DFT results

ZrHfS₂Se₂ (space group P3m1), Sb dopant on a Se site (Sb_Se) (site 4 of 4), 1 of 16 replaced by HSE06+D3(BJ) (remark: doubtful) -> net magnetic moment of the simulation cell (spin only) 0.000 μ_B, largest atomic spin magnetic moment 0.000 μ_B
In₃Sc₄YN₈ (space group Pm), neutral vacant N site (Va_N) (site 2 of 8), supercell of 32 atoms by PBEsol (remark: doubtful: the moment doesn't fit the electron count, so bands are partly filled on this k-mesh) -> net magnetic moment of the simulation cell (spin only) 0.501 μ_B, largest atomic spin magnetic moment 0.045 μ_B
SbS₂, Bi dopant on a S site (Bi_S) (next to 1 Sb) in a sheet, 1 of 20 replaced by HSE03 -> net magnetic moment of the simulation cell (spin only) 1 μ_B, largest atomic spin magnetic moment 0.153 μ_B
hafnium germanate (HfGeO₄) (space group C2/c), Rh dopant on a Ge site (Rh_Ge), 1 of 4 replaced by MVS -> net magnetic moment of the simulation cell (spin only) 1.034 μ_B, largest atomic spin magnetic moment 0.641 μ_B